Calculated properties

PtS (P42/m), C substituting for S, 1 in 16 by r2SCAN meta-GGA => substitution energy 4.12 eV
Au1 C2 Na1(110) slab (P4/mmm), 10.5 Å thick layer by SevenNet-0 (machine-learned potential) => surface energy 0.14 J/m2
Zn7Al (P-6m2) by r2SCAN meta-GGA (remark: doubtful: the k-mesh, or the interpolation on it, may be too coarse) => lattice constant a 5.256 Å, lattice constant c 4.896 Å
Ba1 O6 Sc2 Sr2(101) slab (I4/mmm), 8.0 Å thick layer by HSEsol => ionization potential 5.35 eV